Simulation summary

Task: estimate the vdW-DF-cx result for Rh3AsP (I212121) (remark: doubtful: it includes the strain energy of another functional's geometry).
Answer: formation energy referenced to the P4̄m2 phases of Rh₃P₂ and Rh₃As₂ -1.788 meV atom⁻¹